crystal	space group	system	functional	substitutional energy [eV]
wolframite-type ScTaO4	P2/c	Se substituting for Ta, 1 in 4	r2SCAN+D3(BJ)	10.08
ordered In0.5Al0.5As0.5Sb0.5	No. 156	lead at the indium position (next to 1 As and 3 Sb), site fraction 1/8	r2SCAN+rVV10	1.28